Sn2Ge5Si5 [No. 1], +2.25% shear strain between [010] and [001] by PW91 → total energy per atom referenced to zero strain 1.348 meV per atom, shear stress 0.763 GPa
scandium aluminate [No. 12], -0.75% biaxial strain in the (001) plane by PET-OMAD-S (machine-learned potential) → total energy per atom referenced to zero strain 1.231 meV per atom, avg. in-plane stress (+ = tension) -2.516 GPa